Simulation summary

Compound & Space group & Theory & Computed VBM–CBM gap [eV] & experimental value \\
\hline
w-boron nitride & P6$_{3}$mc & HSE & 6.6 & BN (phase not stated): band gap 6.4 eV (300 K, indirect) \\